Simulation summary

Q: What does HSE06 on r²SCAN+rVV10 geometries give for polar orthorhombic (Pca21) HfO2 with Gd on 12.5% of the cation sites and compensating vacancies on 3.12% of the O sites ((001) film at 0% biaxial strain, one quasi-random Hf28Gd4O62 cell, lowest unconstrained path found for polarization reversal in 32 formula units) (remark: not checked against measurements; the saddle is unconfirmed)?
A: The transition-state energy for polarization switching, relative to the initial polar state is 39.3 meV per formula unit.